Simulation summary

argutite (GeO2) by r2SCAN -> theoretical density 6.22 g/cm3, energy relative to competing phases -472 meV/atom, cohesive energy of the solid 5.00 eV per atom [experimental value: density 6.28 g/cm³ (tetragonal, single crystal), cohesive energy 4.9919 eV per atom (tetragonal, 0 K)]
SnSb4O12 (Pbcn) by HSE06, on the structure from r2SCAN, of the electrons alone, at long wavelengths -> birefringence Δn calculated with HSE06 0.084, n (HSE06) 1.785
CsTlHg2Se4 (I222) by HSE06 -> frequency of the highest optical mode at Γ calculated with the HSE06 hybrid functional, neglecting LO–TO splitting 247 1/cm, Raman scattering efficiency of the strongest peak in the 150–450 cm⁻¹ range (HSE06) 3006.6 10⁻⁹ per cm and steradian, total Raman dS/dΩ (HSE06, non-LO modes, 150–450 cm⁻¹) 5277.1 10⁻⁹ per cm and steradian, fraction of the full spectrum's integrated Raman intensity due to the strongest line from 150 to 450 cm⁻¹, calculated with HSE06 40 %, dominant Raman peak position (HSE06, 150–450 cm⁻¹ window) 158 1/cm
Ba4SnO6 (R-3c) by Boltzmann equation in the hybrid HSE06 -> coherence fraction κC/κL at 300 K (HSE06, BTE) 16.73 %, lattice thermal conductivity anisotropy ratio κ_max/κ_min at 300 K (BTE, HSE06) 1.50, κL along the lowest-κL direction (HSE06, 300 K) 1.92 W/(m K), mean relative phonon linewidth at 300 K (BTE, HSE06) 2.96 %, orientationally averaged κph at T = 300 K from the BTE with HSE06 force constants 2.24 W/(m K)
Ta2Ni3Si (P63/mmc) by PBEsol -> compression modulus 248 GPa
ordered W0.25Mo0.75 (Ibam) by r2SCAN -> enthalpy of formation 0.37 eV per atom
Li3MoO4 (I-42m) by r2SCAN -> r2SCAN-calculated ε_inf 4.75
Zn3Ta2O8 (C2/c) by DD-r2SCANH with spin-orbit coupling -> DD-r2SCANH minimum direct gap minus fundamental gap 0.00 eV
CdSnAsP (I2_12_12_1), gap: HSE06, wavelength: 589, thickness: 500 by an independent-particle absorption spectrum with spin-orbit coupling (r2SCAN, with HSE06's shift) -> calculated optical absorption edge minus bandgap (with SOC) 0.00 eV, index of refraction at λ = 589 nm with spin–orbit interaction 4.09, Δn (589 nm, with SOC) 0.084
MgCdZn2Se4 (I-42m) by TASK -> calculated bandgap energy 3.00 eV
MgGa2GeN4 (I-42m), (110) surface plane by r2SCAN+rVV10 -> surface formation energy 2.19 J/m²
L21 Ru2FeSi by r2SCAN -> net magnetization 1.02 μB per atom